Computed values

RbMg4Bi2As (P4/mmm) | r²SCAN shifted to the HSE06 gap + spin-orbit coupling | calculated onset energy in excess of the band gap Eg 0.23 eV | photon energy at which the direct absorption coefficient reaches 10 μm⁻¹ 2.32 eV | direct contribution to the absorption coefficient at 589 nm 6.1 per μm | ideal solar cell efficiency η (thickness L = 0.5 μm, direct absorption) 17.5 %